DFT results

According to rev-vdW-DF2 + harmonic transition-state theory, outward diffusion of O at the stepped Rh(211) surface (the most weakly bound atom of an adsorbed layer of 5.6 O atoms/nm² (4 per cell), with the others left on the surface, from its most stable site up to 2.15 Å deep to that on the surface) (remark: not checked against measurements) has a log₁₀[k(200 °C)/s⁻¹] of 8.5, a log₁₀[k(300 °C)/s⁻¹] of 9.3 and a log₁₀[k(400 °C)/s⁻¹] of 9.9.
At the r2SCAN+rVV10 + harmonic transition-state theory on rescaled rev-vdW-DF2 geometries and vibrations level, outward diffusion of N at the Si-terminated hexagonal MoSi2(10-11) surface (the most weakly bound atom of an adsorbed layer of 5.6 N atoms/nm² (4 per cell), with the others left on the surface, from its most stable site 2.15 to 4.3 Å deep to that up to 2.15 Å deep) (remark: not checked against measurements; the layer reconstructs the surface, and other reconstructions may be lower; a lower route may have been missed) shows a log₁₀[k(200 °C)/s⁻¹] of 5.0, a log₁₀[k(300 °C)/s⁻¹] of 6.4 and a log₁₀[k(400 °C)/s⁻¹] of 7.4.
At the transition-state theory on r2SCAN+rVV10 level, the reaction Sn-O + NH3 → Sn-NH2 + H-O of one molecule with one Sn-O bond in SnO2 glass (one bond chosen for a low-lying TS, d(Sn–O) = 2.05 Å, ∠Sn–O–Sn = 106° and 126° from this bond, 5 O on the attacked Sn, 3 Sn on the leaving O) (remark: not checked against measurements; a learned potential made the glass; other bonds change too; the search is unsure in glasses with a metal; includes the molecule's move from another atom, where it may react more easily; the attacked bond doesn't fully break; no tunnelling or back reaction) shows a log10 of the first-order rate constant in s⁻¹ at 400 °C for a molecule adjacent to the bond of 10.5 and a log10 of the first-order rate constant in s⁻¹ at 900 °C for a molecule adjacent to the bond of 11.8.
According to transition-state theory on r2SCAN+rVV10, the reaction Si-Si + NH3 → Si-NH2 + H-Si of one molecule with one Si-Si bond in SiOₓ (amorphous, x = 1.75, cell formula Si40O70) (at one representative 2.35 Å bond, attacked Si coordinated to 3 O and 1 Si, leaving Si coordinated to 3 O and 1 Si at 102°, 103° and 132° to that bond) (remark: not checked against measurements; the glass is a bond-switching model; other bonds change too; may be several orders of magnitude too high; no tunnelling or back reaction) has a log10 of the first-order rate constant in s⁻¹ at 25 °C for a molecule adjacent to the bond of -35.7 and a log10 of the number of reactions per bond per second at 25 °C when equilibrated with the gas at 1 bar of -35.8.
At the transition-state theory on r2SCAN+rVV10 level, the reaction La-O + H2 → La-H + H-O of one molecule with one La-O bond in La2Si2O7 glass (for a single typical 2.53 Å bond, target La 8-fold coordinated by O, leaving O 4-fold by La at 93°, 103° and 111° to the bond) (remark: not checked against measurements; a learned potential made the glass; other bonds change too; may be several orders of magnitude too high; the search is unsure in glasses with a metal; no tunnelling or back reaction) shows a log10 of the first-order rate constant in s⁻¹ at 25 °C for a molecule adjacent to the bond of -13.8.
At the transition-state theory on r2SCAN+rVV10 level, the reaction In-O + NH3 → In-NH2 + H-O of one molecule with one In-O bond in InGaZnO4 glass (at one 2.27 Å bond picked for a low product, with the attacked In bonded to 5 O, and the leaving O to 1 Ga, 2 Zn and 1 In at angles of 90°, 95° and 118° to the bond) (remark: not checked against measurements; a learned potential made the glass; other bonds change too; may be several orders of magnitude too high; the search is unsure in glasses with a metal; includes the molecule's move from another atom, where it may react more easily; the attacked bond doesn't fully break; no tunnelling or back reaction) shows a log10 of the first-order rate constant in s⁻¹ at 25 °C for a molecule adjacent to the bond of -18.4.
At the RPBE + harmonic transition-state theory on rescaled rev-vdW-DF2 geometries and vibrations level, outward diffusion of B at the Mo(111) surface (1.9 B atoms/nm², from its most stable site up to 2.15 Å deep to that on the surface) (remark: not checked against measurements; a host atom moved far off its site; a whole plane shifted sideways, so it may depend on the slab's size) shows a log₁₀[k(200 °C)/s⁻¹] of -2.9, a log₁₀[k(300 °C)/s⁻¹] of -0.2 and a log₁₀[k(400 °C)/s⁻¹] of 1.7.
According to RPBE + harmonic transition-state theory on rescaled rev-vdW-DF2 geometries and vibrations, outward diffusion of H at the ferromagnetic Ni(111) surface (the most weakly bound atom of an adsorbed layer of 10.5 H atoms/nm² (5 per cell), with the others left on the surface, from its most stable site 2.15 to 4.3 Å deep to that up to 2.15 Å deep, no tunneling) (remark: not checked against measurements) has a log₁₀[k(200 °C)/s⁻¹] of 7.8, a log₁₀[k(300 °C)/s⁻¹] of 8.8 and a log₁₀[k(400 °C)/s⁻¹] of 9.4.